First-principles data

Si substituting for Co at the coincidence interface of B20 CoSi(001) with Ti-terminated TiN(111), one antisite atom per 1.15 nm², matched at 6:15 surface cells, rotated by 0°, TiN strained by 1.5% and -2.4% / RPBE (remark: the same calculation in r2SCAN missed its lab check; an idealized interface, with no sites tried inside the TiN; the interface was relaxed in a higher electronic state; the conductor would break within itself first) / work-of-separation change per antisite atom, Rice–Wang, TiN fracture surface (embrittling if negative): -0.62 eV